Calculated properties

When an O atom (bonded to 1 In and 3 Zn at 1.97 to 2.14 Å) in amorphous indium gallium zinc oxide with an atomic ratio of In:Ga:Zn = 3:1:2 (defect-free, melt-quenched sample 7) is calculated with LAK on r2SCAN geometries (remark: such values missed their lab check; a learned potential made the glass; the sign means little, as η is near 1), the electric quadrupole coupling constant C_Q of the O-17 nucleus is 2.00 MHz.
We ran DFT-r2SCAN on an O atom (bonded to 2 Ga and 2 Zn; 2.84 Å from the defect) at interstitial H (charge +1; as a hydroxyl; nearest metals Zn at 2.4 Å, In at 2.5 Å, In at 2.8 Å, Ga at 2.9 Å and Zn at 2.9 Å) in amorphous indium gallium zinc oxide with an atomic ratio of In:Ga:Zn = 1:3:2 (remark: such values missed their lab check; a learned potential made the glass; the sign means little, as η is near 1) and found that its electric quadrupole coupling constant C_Q of the O-17 nucleus is 2.35 MHz and its EFG tensor asymmetry is 0.90.
We ran DFT-r2SCAN on an O atom (bonded to 2 In, 1 Ga and 1 Zn; 2.61 Å from the defect) at an O vacancy holding two H (charge 0; as two H on metals; the missing O was bonded to 2 In, 1 Ga and 1 Zn; nearest metals Ga at 2.0 Å, In at 2.4 Å, Zn at 2.4 Å, In at 2.5 Å and In at 3.2 Å) in amorphous In-Ga-Zn oxide (In:Ga:Zn = 4:1:1) (remark: such values missed their lab check; a learned potential made the glass; the sign means little, as η is near 1) and found that its electric quadrupole coupling constant C_Q of the O-17 nucleus is -2.93 MHz and its EFG tensor asymmetry is 0.90.
We ran DFT-r2SCAN on an O atom (bonded to 3 In and 1 Ga; 2.76 Å from the defect) at interstitial H (charge -1; as H on metal; nearest metals Zn at 1.7 Å, In at 2.0 Å, Ga at 2.4 Å, Zn at 3.0 Å and Ga at 3.1 Å) in amorphous phase of InGaZnO4 (3 K/ps quench) (remark: such values missed their lab check; a learned potential made the glass; usually not the lowest form at this charge) and found that its electric quadrupole coupling constant C_Q of the O-17 nucleus is -2.44 MHz and its EFG tensor asymmetry is 0.73.
When an O atom (bonded to 2 In and 1 Ga; 3.49 Å from the defect) at interstitial H (charge -1; as H on metal; nearest metals Ga at 1.5 Å, Ga at 2.8 Å, Ga at 3.1 Å, Ga at 3.3 Å and In at 3.4 Å) in amorphous indium-gallium oxide (1:5 In:Ga) is calculated with DFT-r2SCAN (remark: such values missed their lab check; a learned potential made the glass; usually not the lowest form at this charge), the electric quadrupole coupling constant C_Q of the O-17 nucleus is 3.33 MHz and the EFG tensor asymmetry is 0.73.
We ran LAK on r2SCAN geometries on an O atom (bonded to 2 Ga and 1 Zn; 2.87 Å from the defect) at an O vacancy holding one H (charge +1; as H on metal; the missing O was bonded to 1 In, 2 Ga and 1 Zn; nearest metals Ga at 1.8 Å, Zn at 1.9 Å, In at 2.6 Å, Ga at 2.9 Å and Ga at 3.3 Å) in amorphous indium gallium zinc oxide with an atomic ratio of In:Ga:Zn = 1:3:6 (remark: such values missed their lab check; a learned potential made the glass; includes a lasting rearrangement of the glass) and found that its electric quadrupole coupling constant C_Q of the O-17 nucleus is 4.80 MHz.
We ran DFT-r2SCAN on an O atom (bonded to 2 In and 2 Ga; 3.25 Å from the defect) at an O vacancy holding two H (charge +2; as one H on metal and a hydroxyl; the missing O was bonded to 1 In and 2 Ga; nearest metals In at 2.0 Å, Ga at 2.2 Å, Ga at 2.2 Å, Ga at 3.2 Å and In at 3.3 Å) in amorphous indium-gallium oxide (1:1 In:Ga) (remark: such values missed their lab check; a learned potential made the glass; the structure isn't a minimum in HSE06) and found that its electric quadrupole coupling constant C_Q of the O-17 nucleus is -1.84 MHz and its EFG tensor asymmetry is 0.79.
When an O atom (bonded to 2 Ga and 1 Zn; 2.33 Å from the defect) at an O vacancy (charge 0; the missing O was bonded to 3 Ga; nearest metals Ga at 1.4 Å, Ga at 1.6 Å, Ga at 2.3 Å, Zn at 3.2 Å and Ga at 3.3 Å) in amorphous Ga-Zn oxide (Ga:Zn = 2:1) is calculated with DFT-r2SCAN (remark: such values missed their lab check; a learned potential made the glass), the electric quadrupole coupling constant C_Q of the O-17 nucleus is -4.14 MHz and the EFG tensor asymmetry is 0.83.
We ran LAK on r2SCAN geometries on an O atom (bonded to 2 In, 1 Ga and 1 Zn; 3.90 Å from the defect) at an O vacancy (charge +2; the missing O was bonded to 3 In and 1 Zn; nearest metals In at 2.3 Å, In at 2.3 Å, Zn at 2.6 Å, In at 2.6 Å and In at 3.7 Å) in amorphous In-Ga-Zn oxide (In:Ga:Zn = 5:1:3) (remark: such values missed their lab check; a learned potential made the glass) and found that its electric quadrupole coupling constant C_Q of the O-17 nucleus is -2.68 MHz.
When an O atom (bonded to 3 In and 1 Zn; 3.30 Å from the defect) at interstitial H (charge -1; as H on metal; nearest metals In at 1.8 Å, In at 2.1 Å, In at 2.7 Å, Zn at 3.1 Å and Zn at 3.4 Å) in amorphous indium-zinc oxide (2:1 In:Zn) is calculated with LAK on r2SCAN geometries (remark: such values missed their lab check; a learned potential made the glass; usually not the lowest form at this charge), the electric quadrupole coupling constant C_Q of the O-17 nucleus is -1.20 MHz.
We ran DFT-r2SCAN on an O atom (bonded to 2 In, 1 Ga and 1 Zn; 3.46 Å from the defect) at interstitial H (charge +1; as a hydroxyl; nearest metals Ga at 2.4 Å, In at 2.5 Å, Ga at 2.5 Å, Zn at 2.6 Å and Ga at 2.9 Å) in amorphous In-Ga-Zn oxide (In:Ga:Zn = 2:2:1) (remark: such values missed their lab check; a learned potential made the glass) and found that its electric quadrupole coupling constant C_Q of the O-17 nucleus is 1.54 MHz and its EFG tensor asymmetry is 0.57.
When an O atom (bonded to 3 In; 2.53 Å from the defect) at an O vacancy holding two H (charge +2; as one H on metal and a hydroxyl; the missing O was bonded to 3 In; nearest metals In at 1.8 Å, In at 2.3 Å, In at 2.3 Å, In at 3.2 Å and In at 3.6 Å) in amorphous In-Ga-Zn oxide (In:Ga:Zn = 10:1:1) is calculated with DFT-r2SCAN (remark: such values missed their lab check; a learned potential made the glass), the electric quadrupole coupling constant C_Q of the O-17 nucleus is 3.31 MHz and the EFG tensor asymmetry is 0.89.
When an O atom (neighbours Zn at 1.88 Å (which has 4 O), In at 2.05 Å (4 O), In at 2.17 Å (6 O); 2.76 Å from the defect) at interstitial H (charge -1; as H on metal; nearest metals In at 2.0 Å, In at 2.0 Å, In at 2.3 Å, Zn at 3.0 Å and Zn at 3.0 Å) in amorphous indium gallium zinc oxide with an atomic ratio of In:Ga:Zn = 4:2:3 is calculated with LAK on r2SCAN geometries (remark: such values missed their lab check; a learned potential made the glass; usually not the lowest form at this charge; includes a lasting rearrangement of the glass), the electric quadrupole coupling constant C_Q of the O-17 nucleus is 2.98 MHz and the EFG tensor asymmetry is 0.32.
When an O atom (bonded to 2 Ga and 1 Zn; 2.60 Å from the defect) at an O vacancy (charge 0; the missing O was bonded to 2 In and 1 Ga; nearest metals In at 2.0 Å, In at 2.4 Å, Ga at 2.6 Å, Zn at 3.1 Å and In at 3.8 Å) in amorphous In-Ga-Zn oxide (In:Ga:Zn = 1:1:2) is calculated with DFT-r2SCAN (remark: such values missed their lab check; a learned potential made the glass), the electric quadrupole coupling constant C_Q of the O-17 nucleus is 5.16 MHz and the EFG tensor asymmetry is 0.41.
We ran DFT-r2SCAN on an O atom (bonded to 3 In and 1 Zn; 2.82 Å from the defect) at an O vacancy (charge +2; the missing O was bonded to 2 In and 2 Zn; nearest metals Zn at 2.1 Å, In at 2.3 Å, In at 2.5 Å, Zn at 3.0 Å and Zn at 3.1 Å) in amorphous indium-zinc oxide (1:1 In:Zn) (remark: such values missed their lab check; a learned potential made the glass) and found that its electric quadrupole coupling constant C_Q of the O-17 nucleus is 2.45 MHz and its EFG tensor asymmetry is 0.27.
We ran DFT-r2SCAN on an O atom (bonded to 3 Ga at 1.87 to 1.99 Å) in amorphous Ga2O3 (defect-free, quenched sample 1) (remark: such values missed their lab check; a learned potential made the glass; the sign means little, as η is near 1) and found that its electric quadrupole coupling constant C_Q of the O-17 nucleus is -3.08 MHz and its EFG tensor asymmetry is 0.98.
When an O atom (bonded to 1 In and 3 Zn at 1.91 to 2.22 Å) in amorphous indium-zinc oxide (1:3 In:Zn) (defect-free, melt-quenched sample 3) is calculated with DFT-r2SCAN (remark: such values missed their lab check; a learned potential made the glass), the electric quadrupole coupling constant C_Q of the O-17 nucleus is 1.31 MHz and the EFG tensor asymmetry is 0.33.
We ran HSE06 on r2SCAN geometries on an O atom (bonded to 1 In and 3 Zn; 3.02 Å from the defect) at interstitial H (charge -1; as H on metal; nearest metals Zn at 1.6 Å, In at 2.0 Å, Zn at 2.8 Å, Zn at 3.5 Å and Zn at 3.6 Å) in amorphous In-Ga-Zn oxide (In:Ga:Zn = 2:1:2) (remark: such values missed their lab check; a learned potential made the glass; usually not the lowest form at this charge) and found that its electric quadrupole coupling constant C_Q of the O-17 nucleus is 1.32 MHz.
When an O atom (bonded to 4 In; 3.27 Å from the defect) at an O vacancy holding two H (charge 0; as two H on metals; the missing O was bonded to 3 In; nearest metals In at 1.9 Å, In at 2.1 Å, In at 2.1 Å, In at 3.7 Å and In at 3.7 Å) in amorphous indium-gallium oxide (3:1 In:Ga) is calculated with HSE06 on r2SCAN geometries (remark: such values missed their lab check; a learned potential made the glass), the electric quadrupole coupling constant C_Q of the O-17 nucleus is -0.94 MHz.
When an O atom (bonded to 4 In at 2.06 to 2.41 Å) in a-In2O3 (defect-free, melt-quenched sample 1) is calculated with DFT-r2SCAN (remark: such values missed their lab check; a learned potential made the glass), the electric quadrupole coupling constant C_Q of the O-17 nucleus is -1.76 MHz and the EFG tensor asymmetry is 0.71.
We ran LAK on r2SCAN geometries on an O atom (bonded to 1 In, 1 Ga and 2 Zn; 3.39 Å from the defect) at an O vacancy holding two H (charge 0; as two H on metals; the missing O was bonded to 1 In, 2 Ga and 1 Zn; nearest metals Zn at 1.9 Å, Ga at 2.0 Å, In at 2.2 Å, Ga at 3.0 Å and Ga at 3.2 Å) in amorphous indium gallium zinc oxide with an atomic ratio of In:Ga:Zn = 1:2:1 (remark: such values missed their lab check; a learned potential made the glass; includes a lasting rearrangement of the glass) and found that its electric quadrupole coupling constant C_Q of the O-17 nucleus is 3.27 MHz.
We ran DFT-r2SCAN on an O atom (bonded to 4 Zn; 3.45 Å from the defect) at interstitial H (charge -1; as a hydroxyl; nearest metals Zn at 2.5 Å, Zn at 2.6 Å, Zn at 2.7 Å, Zn at 3.0 Å and Zn at 3.0 Å) in amorphous gallium-zinc oxide (1:5 Ga:Zn) (remark: such values missed their lab check; a learned potential made the glass; it may ionize in a larger cell; metals trap two of the electrons, and in HSE06 such forms are almost never as stable as charge +1) and found that its electric quadrupole coupling constant C_Q of the O-17 nucleus is 2.08 MHz and its EFG tensor asymmetry is 0.70.
When an O atom (bonded to 2 In and 2 Ga; to 1 In and 2 Ga without the defect; 2.99 Å from the defect) at an O vacancy (charge 0; the missing O was bonded to 1 In and 2 Ga; nearest metals Ga at 1.4 Å, Ga at 2.0 Å, In at 2.1 Å, Ga at 3.4 Å and Ga at 3.4 Å) in amorphous indium-gallium oxide (1:2 In:Ga) is calculated with HSE06 on r2SCAN geometries (remark: such values missed their lab check; a learned potential made the glass), the electric quadrupole coupling constant C_Q of the O-17 nucleus is 3.34 MHz.